Computed values

free-standing (101) slab of monoclinic (P21/c) Hf0.5Zr0.5O2 with 3 cation layers, Hf and Zr ordered on alternating planes, unpassivated by r2SCAN+rVV10 (remark: not checked against measurements; the film left that phase as it relaxed, and what it became depends on the search) -> interplanar spacing of cation planes 1 and 2, indexed from the surface with the higher vacuum energy level 1.180 Å, interplanar spacing of cation planes 2 and 3, indexed from the surface with the higher vacuum energy level 1.199 Å
free-standing (011) slab of monoclinic (P21/c) HfO2 with 8 cation layers, with 3 NH in place of 3 O per face in a 37 Å² surface unit cell by r2SCAN+rVV10 (remark: not checked against measurements) -> cation layer 1–2 spacing (surface layer = 1, avg. of both sides) 1.353 Å, cation layer 2–3 spacing (surface layer = 1, avg. of both sides) 2.170 Å, cation layer 3–4 spacing (surface layer = 1, avg. of both sides) 1.517 Å, cation layer 4–5 spacing (surface layer = 1, avg. of both sides) 2.146 Å
freestanding (101)-oriented ZrO2 thin film 8 cation layers thick, cut from the ferroelectric orthorhombic Pca2_1 phase, P ∥ c, 1 H2O(ads) per face and 1 H⁺ transferred (+ face → − face) per 37 Å² cell by r2SCAN+rVV10 (remark: not checked against measurements) -> separation of cation layers 1 and 2 (layer 1 at the face with positive polarization charge) 1.662 Å, separation of cation layers 2 and 3 (layer 1 at the face with positive polarization charge) 1.846 Å, separation of cation layers 3 and 4 (layer 1 at the face with positive polarization charge) 1.837 Å, separation of cation layers 4 and 5 (layer 1 at the face with positive polarization charge) 1.825 Å, separation of cation layers 5 and 6 (layer 1 at the face with positive polarization charge) 1.811 Å, separation of cation layers 6 and 7 (layer 1 at the face with positive polarization charge) 1.869 Å
unsupported ultrathin film of rutile-phase TiO2 (P42/mnm) consisting of 10 cation planes parallel to (001), 2×2 slab, coverage of 4 H2O per 84 Å² on each face by r2SCAN+rVV10 (remark: not checked against measurements) -> cation layer 1–2 spacing (surface layer = 1, avg. of both sides) 1.218 Å, cation layer 2–3 spacing (surface layer = 1, avg. of both sides) 1.714 Å, cation layer 3–4 spacing (surface layer = 1, avg. of both sides) 1.273 Å, cation layer 4–5 spacing (surface layer = 1, avg. of both sides) 1.671 Å, cation layer 5–6 spacing (surface layer = 1, avg. of both sides) 1.291 Å